According to PET-OMAD-S (machine-learned potential), neutral P on the Ga site (next to 3 As and 1 P) in Ga8PAs6Sb in Pmm2 (supercell size: 32 atoms, reference: pure elements) has a formation energy of 2.09 eV.
At the PBE level, the (010) surface of CrZn2Te3 in Imm2 (6.6 Å film) shows a nearest-neighbor distance averaged over all atoms of 2.633 Å, a film thickness (nucleus to nucleus) of 4.815 Å and a minimum distance between any two atoms of 2.605 Å.
According to revTPSS, the (100) facet of HfGeO4 (hafnium germanate) in Cmmm (9.8 Å thick) has an electron affinity χ of 7.02 eV.
According to PBE+D3, the (100) facet of Mg3H2Cl4 in I4/mmm (10.9 Å thick) has a valence band maximum below the vacuum level of 7.57 eV.
According to PBE, the (100) surface of HfZrO4 in P21 (10.1 Å film) has a valence band maximum below the vacuum level of 7.16 eV.
According to SCAN, InAlS3 in R-3 has a calculated lowest direct band-gap energy E_dir of 1.968 eV.
At the PBEsol level, a (001)-oriented film of HfO2 (hafnium oxide) (approx. thickness 10 Å, Se instead of the outermost O) shows an electron affinity χ of 4.36 eV.
At the r2SCAN level, a neutral vacancy on the Au sublattice in AuCu3Sn4 in P2/m (supercell size: 32 atoms, reference: pure elements) shows a formation energy of 0.89 eV.
According to PBEsol, InAlO2 in P63/mmc has a length of lattice vector a of 2.905 Å and a length of lattice vector c of 12.88 Å.
At the Stillinger-Weber (force field) level, Zn3CdHg2S6 in P1 shows a volume per atom of 22.3 A^3/atom.
According to PW91, InAlAsSb in R3m (remark: doubtful) has a N(E) within ~0.2 eV of EF of 0.033 states/eV per atom.
At the HSE06@PBE level, a neutral vacancy on the O sublattice (site 1 of 2) in GeSiO4 in C2221 (24 atoms per supercell) shows a calculated largest spacing between adjacent energy levels near the Fermi level of 5.995 eV and a calculated gap between the highest occupied and lowest unoccupied levels of 5.995 eV.
According to PBE, the (010) facet of TaNbO5 in P21/m (7.7 Å thick) has an electron affinity χ of 3.99 eV.
According to rSCAN, the (110) surface of BaGe5 in Imma (8.4 Å film) has a calculated bandgap energy of 0.00 eV.
According to HSE06, SnSi2Ge3 in Pmn21 has a calculated bandgap energy of 0.55 eV.
At the PBEsol level, Mg4CdS5 in I-4m2 (remark: without LO-TO splitting) shows a highest-frequency Γ mode without LO–TO splitting of 401 cm⁻¹.
At the PBEsol level, Hf3Zr2N5 in Immm shows a length of lattice vector a of 3.192 Å, a cell parameter along the b axis of 4.517 Å and a length of lattice vector c of 16.00 Å.
According to LDA, a freestanding sheet of r-boron nitride (4 ML) (remark: doubtful) has a valence band maximum below the vacuum level of 5.70 eV.
At the HSE06@PBE level, WSeTe in P63mc shows a calculated largest spacing between adjacent energy levels near the Fermi level of 1.181 eV and a calculated gap between the highest occupied and lowest unoccupied levels of 1.181 eV.
At the PBEsol level, the (010) facet of Au2O3 (gold(III) oxide) in Fdd2 (9.7 Å thick) shows a valence band maximum below the vacuum level of 6.18 eV.
At the LDA level, B substituting for C (site 3 of 3) in Hf3W3C5 in Cm (20% B) shows a N(E) within ~0.4 eV of EF of 0.286 states/eV per atom.
At the LDA level, a sheet of HfTe2 in P-3m1 (1 layer) shows a N(E) within ~0.2 eV of EF of 0.302 states/eV per atom.
At the PBEsol level, the (0001) surface of Lu2S3 in R-3c (9.0 Å film) shows an electron affinity χ of 4.70 eV.
According to PBE, the (110) facet of half-Heusler LuNiSb in F-43m (8.7 Å thick) has a calculated bandgap energy of 0.00 eV.
At the PBE level, the (11-20) surface of BaSi2 in P6/mmm (10.2 Å film) shows a N(E) within ~0.2 eV of EF of 0.305 states/eV per atom.
According to PET-OMAD-S (machine-learned potential), InGaAl4P6 in C222 has a formation energy from the elements of -0.47 eV/atom.
According to PBE, a neutral vacancy on the Al sublattice (site 2 of 2) in GaAl2N3 in P3m1 (24 atoms per supercell) (remark: doubtful: the moment doesn't fit the electron count, so bands are partly filled on this k-mesh) has a total magnetization of the cell of 1.408 μ_B and a highest spin moment of any atom of 0.316 μ_B.
In experiments on Cd0.8Zn0.2Te (alloy, F-43m), the optical gap is 1.57 eV (300 K, transmission cut-on energy, optical transmission). At the PBE0@PBE level, Cd4ZnTe5 in Imm2 shows a calculated bandgap energy of 1.96 eV.
According to optB88-vdW, a freestanding sheet of MoReSe4 in Cm (layer count 1) has a N(E) within ~0.2 eV of EF of 0.428 states/eV per atom.
At the r2SCAN level, a neutral vacancy on the S sublattice (site 3 of 3) in Zn4S3Se in P3m1 (32 atoms per supercell) shows a calculated largest spacing between adjacent energy levels near the Fermi level of 1.520 eV and a calculated gap between the highest occupied and lowest unoccupied levels of 1.520 eV.
According to MACE-MPA-0 (machine-learned potential), the (001) facet of In2O3 (indium oxide) in C2/m (6.6 Å thick) has a surface energy γ of 0.72 J/m2.
According to PBEsol, Ge5Sn in P3m1 has a volume per atom of 24.8 A^3/atom.